crystal  space group  case  theory  surface energy [J/m²]
(110)-oriented cubic Y$_{3}$Au$_{3}$Sb$_{4}$ surface  I-43d  top layer a half layer of Sb, then YAu  DFT-r2SCAN  1.0